Computed values

* OH-terminated α-cristobalite SiO2(101) with 4.9 single Si-OH groups per nm², band of the antisymmetric Mo-Cl stretch of Cl bonded to Mo (the higher in wavenumber of 2 such; one mode per cell) at the reacting site after the step O-MoCl4* + SiH4 → O-MoHCl3* + SiH3Cl (earlier: MoCl5 binds at O-H and loses Cl as HCl), cell area 1.6 nm²: rev-vdW-DF2 (remark: the product may have lower forms) mean length of the stretching bonds 2.285 Å